DD-r²SCAN predicts that a lattice vacancy complexed with a lattice vacancy in elemental silicon-I (net spin 1 μB at charge -1 and 0 μB at charge -2) (remark: the spin is unsure; may be a broken-symmetry spin state; such values missed their lab check) has an emission width at 0 K (hole capture at charge -2) of 0.09 eV.
DD-r²SCAN gives Os replacing Si in β-trisilicon tetranitride [P6₃/m] (net spin 2 μB at charge -4 and 1 μB at charge -5, in a metastable form at charge -5) (remark: one charge is never the lowest (negative U); the spin is unsure; an unsure charge correction; such values missed their lab check) an emission width at 0 K (hole capture at charge -5) of 0.48 eV.
DFT (r2SCAN) predicts that Cu replacing Ga in wurtzite gallium mononitride (net spin 1 μB at charge -1 and 0 μB at charge -2) (remark: such values missed their lab check) has an emission width at 0 K (hole capture at charge -2) of 0.37 eV.
hybrid DFT (HSE06) predicts that interstitial Au in monoclinic hafnium(IV) oxide [P2₁/c] (net spin 0 μB at charge +1 and 1 μB at charge 0) (remark: one charge is never the lowest (negative U); the host also self-traps holes; such values missed their lab check) has an emission width at 0 K (hole capture at charge 0) of 0.52 eV.
DFT (r2SCAN) gives interstitial Au in 4H-carborundum (net spin 1 μB at charge +2 and 0 μB at charge +1, in a metastable form at charge +1) (remark: such values missed their lab check) an emission width at 0 K (electron capture at charge +2) of 0.31 eV.